Calculated properties

HfPt$_{2}$Se$_{5}$Te (P3m1, no. 156) (-2.4% biaxial strain parallel to (0001), zero out-of-plane strain) was studied in r2SCAN+rVV10, where its density of states within about 0.2 eV of the Fermi level equals 0.085 states/eV per atom. ordered CdS$_{0.75}$Te$_{0.25}$ (Pm, no. 6) was studied in HSE06, where its mean distance from S to its 4 nearest neighbours equals 2.573 Å. Sn3SiGe4 (R3m) was studied in HSE06, where its formation energy equals 0.12 eV per atom. Cu2TeI6 (R-3) was studied in r2SCAN+D3(BJ) (remark: doubtful), where its electron effective mass equals 0.49 electron masses. RbAlSi (P63/mmc) (on the lattice of KAlSi) was studied in PBEsol (remark: without LO-TO splitting), where its highest zone-center phonon equals 442 cm⁻¹. intermetallic NiAuBi$_{2}$ (P-3m1, no. 164) was studied in PBEsol, where its density of states within about 0.2 eV of the Fermi level equals 0.498 states/eV per atom, its Poisson's ratio (Hill average) equals 0.371, its longitudinal speed of sound in a polycrystal equals 3.210 km/s, its transverse speed of sound in a polycrystal equals 1.455 km/s and its elastic Debye temperature equals 174.5 K. Within PET-OMat-S (machine-learned potential), Ba$_{2}$YS$_{3}$ (barium yttrium sulfide) (P-3m1, no. 164) is found to have a lowest optical phonon at the zone centre (negative if imaginary) of 68.02 cm⁻¹. hexagonal BaBr$_{2}$ was studied in PBEsol, where its formation energy equals -2.40 eV per atom. As measured, BaBr2 (Pnma) has a formation enthalpy of -755 kJ/mol (298 K).